First-principles data

When cleavage along the (11-20) plane of Zn (zinc) (space group P63/mmc, hexagonal) (interlayer spacing 1.30 Å at the cleavage plane) is calculated with r2SCAN+rVV10 on r2SCAN geometries (remark: not checked against measurements; may depend on the slab's thickness), the relaxed work of separation (both faces together, in the 1×1 cell) is 2.49 J/m².
When cleavage along the (101) plane of IrO2 (iridium oxide) (space group P42/mnm, tetragonal) (tetragonal rutile structure, split between adjacent oxygen planes spaced 0.99 Å apart) is calculated with RPBE on rescaled r2SCAN geometries (remark: not checked against measurements), the relaxed work of separation (both faces together, in the 1×1 cell) is 2.71 J/m², the rigid work of separation (both faces together, unrelaxed) is 3.35 J/m² and the peak traction (in rigid separation, estimated at r2SCAN's peak opening) is 37.4 GPa.
We ran PBEsol on rescaled r2SCAN geometries on cleavage along the (111) plane of InP (indium phosphide) (space group F-43m, cubic) (stepped cleavage, 8.35 × 8.35 Å surface cell, γ = 60°) (remark: not checked against measurements; may depend on the slab's thickness) and found that its relaxed work of separation (both faces together, for the lowest structure found in r2SCAN) is 1.668 J/m².
We ran r2SCAN+rVV10 on r2SCAN geometries on cleavage through a sheet of In on Ru sites in the (0001) plane of Ru (space group P63/mmc) (3.95 In per nm² or 1 per 4 primitive cells of the plane, neutral cell, cut between atomic planes 2.13 Å apart) (remark: not checked against measurements; r2SCAN probably overstates the clean faces' magnetism) and found that its relaxed work of separation (both faces together) is 5.01 J/m².
When cleavage along the (110) plane of CuBe (space group Pm-3m, cubic) (copper and beryllium in the top layer of each fracture surface, split between planes spaced 1.89 Å apart) is calculated with RPBE on rescaled r2SCAN geometries (remark: not checked against measurements), the relaxed work of separation (both faces together, in the 1×1 cell) is 3.17 J/m², the rigid work of separation (both faces together, unrelaxed) is 3.18 J/m² and the peak traction (in rigid separation, estimated at r2SCAN's peak opening) is 23.9 GPa.
We ran RPBE on rescaled r2SCAN geometries on cleavage along the (210) plane of CoSi2 (cobalt disilicide) (space group Fm-3m, cubic) (fluorite, interlayer spacing at the cut 0.59 Å, complementary Co and Si terminations) (remark: not checked against measurements; may be of another magnetic state) and found that its relaxed work of separation (both faces together, in the 1×1 cell) is 3.49 J/m², its rigid work of separation (both faces together, unrelaxed) is 3.78 J/m² and its peak traction (in rigid separation, estimated at r2SCAN's peak opening) is 25.8 GPa.
We ran PBEsol on rescaled r2SCAN geometries on cleavage along the (101) plane of TiSi (titanium monosilicide) (space group Pnma, orthorhombic) (FeB-type, b < c < a, cut at an interlayer spacing of 0.38 Å, symmetric Ti termination) (remark: not checked against measurements) and found that its relaxed work of separation (both faces together, in the 1×1 cell) is 4.92 J/m², its rigid work of separation (both faces together, unrelaxed) is 5.60 J/m² and its peak traction (in rigid separation, estimated at r2SCAN's peak opening) is 32.8 GPa.
We ran r2SCAN on cleavage along a (100) plane doped with S at Cu sites in Cu (copper) (space group Fm-3m, cubic) (Γ_S = 3.92 nm⁻² (1 per 4 primitive 2D cells), cell charge q = 0, cleaved between atomic planes spaced by 1.79 Å) (remark: not checked against measurements) and found that its relaxed work of separation (both faces together) is 2.57 J/m².
We ran PBEsol on rescaled r2SCAN geometries on cleavage along a (100) plane doped with Y at Mo sites in Mo (molybdenum) (space group Im-3m, cubic) (Γ_Y = 2.52 nm⁻² (1 per 4 primitive 2D cells), cell charge q = 0, cleaved between atomic planes spaced by 1.58 Å) (remark: not checked against measurements; may be of another magnetic state) and found that its relaxed work of separation (both faces together) is 5.70 J/m².
We ran r2SCAN on cleavage along the (110) plane of Si2N2O (disilicon dinitride oxide) (space group Cmc21, orthorhombic) (sinoite, c < b < a, separation between layers spaced 1.47 Å, N outermost on each face) (remark: not checked against measurements) and found that its relaxed work of separation (both faces together, in the 1×1 cell) is 4.07 J/m², its rigid work of separation (both faces together, unrelaxed) is 5.74 J/m², its peak traction (in rigid separation) is 44.9 GPa, its opening at the peak traction is 0.45 Å and its rigid work of separation per broken bond is 4.54 eV.
When cleavage on the (10-10) plane of TaN (space group P-6m2) (WC-type structure, cut between atomic planes 1.70 Å apart, with N outermost on one side and Ta on the other) is calculated with r2SCAN (remark: not checked against measurements; the clean faces are a reconstruction, which may need heat to form), the relaxed work of separation (both faces together, in the 1×1 cell) is 4.19 J/m².
We ran r2SCAN on cleavage along the (001) plane of BaTiO3 (barium titanate) (space group P4mm, tetragonal) (tetragonal perovskite-type, cleavage between planes 1.97 Å apart giving one O-terminated and one Ba-terminated face) (remark: not checked against measurements; in r2SCAN the structure is unstable, or nearly so, even before it's strained; may depend on the slab's thickness) and found that its relaxed work of separation (both faces together, in the 1×1 cell) is 2.71 J/m², its rigid work of separation (both faces together, unrelaxed) is 3.10 J/m² and its rigid work of separation per broken bond is 0.76 eV.
When cleavage along the (100) plane of ZrO2 (zirconia) (space group P42/nmc, tetragonal) (tetragonal structure, cleavage between layers 1.80 Å apart, with Zr and O in the outermost layer of each surface) is calculated with HSE06 on r2SCAN geometries (remark: not checked against measurements; may depend on the slab's thickness), the relaxed work of separation (both faces together, in the 1×1 cell) is 2.62 J/m².
We ran PBEsol on rescaled r2SCAN geometries on cleavage along the (0001) plane of Cd (cadmium) (space group P63/mmc, hexagonal) (interlayer spacing 2.90 Å at the cleavage plane) (remark: not checked against measurements) and found that its relaxed work of separation (both faces together, in the 1×1 cell) is 0.677 J/m², its rigid work of separation (both faces together, unrelaxed) is 0.676 J/m² and its peak traction (in rigid separation, estimated at r2SCAN's peak opening) is 4.17 GPa.
When cleavage on the (100) plane of Cu3Sn (space group Pmmn) (D0a structure, axes b < c < a, cut between atomic planes 1.35 Å apart, with Cu and Sn outermost on one side and Cu on the other) is calculated with PBEsol on rescaled r2SCAN geometries (remark: not checked against measurements), the relaxed work of separation (both faces together, in the 1×1 cell) is 2.55 J/m², the rigid work of separation (both faces together, unrelaxed) is 2.88 J/m² and the peak traction (in rigid separation, estimated at r2SCAN's peak opening) is 17.0 GPa.
When cleavage along the (10-10) plane of SiC (silicon carbide) (space group P63mc, hexagonal) (wurtzite phase, interplanar distance 1.77 Å at the cut, each surface terminated by Si and C) is calculated with HSE06 on r2SCAN geometries (remark: not checked against measurements), the relaxed work of separation (both faces together, in the 1×1 cell) is 5.27 J/m².
When cleavage along the (211) plane of CaO (calcium oxide) (space group Fm-3m, cubic) (for a stepped cleave in a cell measuring 6.78 by 8.30 Å) is calculated with r2SCAN+rVV10 on r2SCAN geometries (remark: not checked against measurements), the relaxed work of separation (both faces together, for the lowest structure found in r2SCAN) is 3.82 J/m².
We ran RPBE on rescaled r2SCAN geometries on cleavage along the (311) plane of RuAl (ruthenium aluminide) (space group Pm-3m, cubic) (split across an interplanar gap of 0.45 Å, exposing ruthenium on one face and aluminum on the opposite face) (remark: not checked against measurements; may be of another magnetic state) and found that its relaxed work of separation (both faces together, in the 1×1 cell) is 4.85 J/m², its rigid work of separation (both faces together, unrelaxed) is 5.14 J/m² and its peak traction (in rigid separation, estimated at r2SCAN's peak opening) is 31.0 GPa.
When cleavage along the (100) plane of BP (boron phosphide) (space group F-43m, cubic) (separation between atomic layers spaced 1.13 Å, P and B exposed on the two fracture faces respectively, in-plane cell 3.21 × 6.41 Å with reconstruction) is calculated with PBEsol on rescaled r2SCAN geometries (remark: not checked against measurements; may depend on the slab's thickness), the relaxed work of separation (both faces together, for the lowest structure found in r2SCAN) is 4.74 J/m².
We ran HSE06 on r2SCAN geometries on cleavage along the (0001) plane of ZnS (zinc sulfide) (space group P63mc, hexagonal) (wurtzite, cleaved between planes 2.34 Å apart, Zn-terminated on one face and S-terminated on the other) (remark: not checked against measurements; may depend on the slab's thickness) and found that its relaxed work of separation (both faces together, in the 1×1 cell) is 3.23 J/m².
We ran PBEsol on rescaled r2SCAN geometries on cleavage along the (110) plane of SrTiO3 (strontium titanate) (space group Pm-3m, cubic) (cubic perovskite, symmetric cleavage that splits one layer's atoms between the two halves, both faces O-terminated) (remark: not checked against measurements; in r2SCAN the structure is unstable, or nearly so, even before it's strained; may depend on the slab's thickness) and found that its relaxed work of separation (both faces together, in the 1×1 cell) is 2.32 J/m².
When cleavage on the (001) plane of CuAl2 (space group I4/mcm) (C16 structure, cut between atomic planes 1.20 Å apart, with Cu outermost on one side and Al on the other) is calculated with RPBE on rescaled r2SCAN geometries (remark: not checked against measurements), the relaxed work of separation (both faces together, in the 1×1 cell) is 2.28 J/m², the rigid work of separation (both faces together, unrelaxed) is 2.54 J/m² and the peak traction (in rigid separation, estimated at r2SCAN's peak opening) is 15.0 GPa.
When cleavage along the (0001) plane of Si (silicon) (space group P63/mmc, hexagonal) (hexagonal-diamond structure, cut between atomic planes 2.37 Å apart, reconstructed in a cell of 3.83 × 6.63 Å) is calculated with r2SCAN (remark: not checked against measurements; may depend on the slab's thickness), the relaxed work of separation (both faces together, for the lowest structure found in r2SCAN) is 2.95 J/m².
We ran r2SCAN on cleavage along the (100) plane of RuTi (space group Pm-3m, cubic) (split across an interplanar gap of 1.53 Å, exposing titanium on one face and ruthenium on the opposite face) (remark: not checked against measurements; r2SCAN probably overstates the clean faces' magnetism) and found that its relaxed work of separation (both faces together, in the 1×1 cell) is 6.31 J/m², its rigid work of separation (both faces together, unrelaxed) is 6.97 J/m², its peak traction (in rigid separation) is 43.6 GPa, its opening at the peak traction is 0.6 Å and its rigid work of separation per broken bond is 0.68 eV.
When cleavage along the (01-12) plane of SiO2 (silica) (space group P3121, trigonal) (α-quartz-type, split at a 0.23 Å interlayer spacing, exposing O on one half and Si on the other) is calculated with HSE06 on r2SCAN geometries (remark: not checked against measurements; a lower magnetic state may have been missed; may depend on the slab's thickness; the slab may have begun to change phase, so it may depend on the thickness; the clean faces are a reconstruction, which may need heat to form; the indices depend on the axes' setting, which may be turned 180° about c from the usual one), the relaxed work of separation (both faces together, in the 1×1 cell) is 2.57 J/m².
When cleavage on the (111) plane of HfC (space group Fm-3m) (cut between atomic planes 1.34 Å apart, with Hf outermost on one side and C on the other) is calculated with PBEsol on rescaled r2SCAN geometries (remark: not checked against measurements; may be of another magnetic state; may depend on the slab's thickness), the relaxed work of separation (both faces together, in the 1×1 cell) is 10.71 J/m².
When (111) cleavage with H occupying interstitial sites on the fracture plane in Rh (rhodium) (space group Fm-3m, cubic) (31.98 H atoms/nm² (2 per primitive in-plane cell), charge-neutral supercell, cleaved between atomic layers 2.19 Å apart) is calculated with r2SCAN+rVV10 on r2SCAN geometries (remark: not checked against measurements; the guests' form in the crystal is probably only metastable), the relaxed work of separation (both faces together) is 1.303 J/m².
We ran RPBE on rescaled r2SCAN geometries on cleavage along the (001) plane of Pt2Si (diplatinum silicide) (space group I4/mmm, tetragonal) (for a stepped cleave in a cell measuring 5.58 by 5.58 Å) (remark: not checked against measurements) and found that its relaxed work of separation (both faces together, for the lowest structure found in r2SCAN) is 2.37 J/m².
When cleavage along the (111) plane of PbTe (lead telluride) (space group Fm-3m, cubic) (for a stepped cleave in a cell measuring 4.62 by 8.00 Å) is calculated with r2SCAN (remark: not checked against measurements; may depend on the slab's thickness), the relaxed work of separation (both faces together, for the lowest structure found in r2SCAN) is 0.667 J/m².
When cleavage along the (311) plane of Pt (platinum) (space group Fm-3m, cubic) (interlayer spacing 1.19 Å at the cleavage plane) is calculated with RPBE on rescaled r2SCAN geometries (remark: not checked against measurements), the relaxed work of separation (both faces together, in the 1×1 cell) is 3.09 J/m², the rigid work of separation (both faces together, unrelaxed) is 3.39 J/m² and the peak traction (in rigid separation, estimated at r2SCAN's peak opening) is 23.4 GPa.
We ran r2SCAN+rVV10 on r2SCAN geometries on (100) cleavage with H occupying interstitial sites on the fracture plane in Ir (iridium) (space group Fm-3m, cubic) (13.54 H atoms/nm² (1 per primitive in-plane cell), charge-neutral supercell, cleaved between atomic layers 1.92 Å apart) (remark: not checked against measurements) and found that its relaxed work of separation (both faces together) is 3.08 J/m².
When cleavage along the (10-10) plane of Sc (scandium) (space group P63/mmc, hexagonal) (interlayer spacing 1.92 Å at the cleavage plane) is calculated with PBEsol on rescaled r2SCAN geometries (remark: not checked against measurements), the relaxed work of separation (both faces together, in the 1×1 cell) is 2.64 J/m², the rigid work of separation (both faces together, unrelaxed) is 2.74 J/m² and the peak traction (in rigid separation, estimated at r2SCAN's peak opening) is 12.1 GPa.